Task: estimate the r2SCAN result for orthorhombic La₂RhZn₃ [Pmm2, orthorhombic].
Answer: density of states within about 0.4 eV of the Fermi level 0.710 states/eV per atom

Task: estimate the PBEsol result for a neutral O interstitial in Nb4GaS8 [F-43m] (26-atom cell).
Answer: density of states within about 0.4 eV of the Fermi level 0.355 states/eV per atom